{"formula": "hexagonal carborundum", "sg": "P6_3mc", "case": "cleavage through a sheet of interstitial H in the (0001) plane, 4H polytype, θ = 6.1 H/nm² (1 per 2 primitive cells of the plane), uncharged cell, 1.89 Å interplanar spacing at the cut, one half Si-terminated and the other C-terminated", "xc": "PBEsol on rescaled r2SCAN geometries", "remark": "not checked against measurements; may depend on the slab's thickness", "relaxed ΔW_sep per H atom (bulk-to-surface E_seg, negative if embrittling) [eV]": -4.77, "relative change in relaxed work of separation with respect to the pure crystal [%]": -62.8, "energy per unit cross-sectional area to cleave into two relaxed surfaces [J m-2]": 2.75}